DFT results

* MnN2Si (space group #33): PBEsol d_max from Mn to its first coordination shell 2.075 Å
* Nb2O5 (space group #10), -3% uniaxial strain along [010]: r²SCAN (remark: doubtful) strain energy 14.87 meV/atom
* Hf4ZrSe10 (space group P-3m1), -1.2% biaxial strain in the (0001) plane: PBE+D3(BJ) unit cell dimension a 3.678 Å, length of lattice vector c 30.47 Å, calculated density 7.420 g/cm³, mean nearest-neighbour distance 2.661 Å, smallest first-neighbour distance of hafnium 2.658 Å, d_max from Hf to its first coordination shell 2.659 Å
* MnNaO2 (space group #2): PBEsol unit cell dimension a 2.830 Å, lattice parameter b 3.182 Å, length of lattice vector c 5.525 Å, calculated density 4.252 g/cm³, mean nearest-neighbour distance 2.014 Å, smallest first-neighbour distance of sodium 2.345 Å; vs measured: MnNaO2 (β, Pmmn): density 4.2 g/cm³
* rock-salt SnS (space group Fm-3m): r²SCAN (remark: doubtful: it includes the strain energy of another functional's geometry) ΔEf -0.41 eV per atom; vs measured: SnS (Pnma): formation enthalpy -100 kJ/mol (298 K)
* TiWAl4 (space group Amm2), +1% uniaxial strain along [001]: RPBE mean density of states in a window of roughly ±0.2 eV centred on EF 0.609 states/eV per atom
* As2Ga3P (space group #156): PET-OMAD-S (machine-learned potential) bulk modulus B 68 GPa
* Cd5S2SeTe2 (space group #160), +2% biaxial strain in the (0001) plane: MACE-MPA-0 (machine-learned potential) average volume per atom 32.0 Å³/atom